Calculated properties

formula, space group, method, density [g/cm³], cohesive energy [eV/atom]
K2 Se5 Tl8, No. 5, r²SCAN+rVV10, 7.49, 2.87